Calculated properties

With optPBE-vdW, we obtain for CrRh7 (Fm-3m) an average DOS within approximately ±0.4 eV of the Fermi level of 1.202 states/eV per atom, a spin polarisation near the Fermi level of 15.76 % and a largest on-site spin moment of 2.274 μB.
Calculations on breyite (CaSiO3) (P-1) with DFT-HSE06 yield a unit cell dimension a of 6.683 Å, a b lattice parameter of 6.730 Å and a c-axis length of 9.342 Å.
Calculations on a silver-on-palladium substitution in Heusler TiPd2Sn (1 in every 16 substituted) with DFT-HSE06 (remark: doubtful: it includes the strain energy of another functional's geometry) yield a substitutional energy of 1.6 eV.
With DFT-r2SCAN, we obtain for Cs2UO4 (100) (I4/mmm) (4.4 Å thick film) an electron affinity χ of 1.7 eV.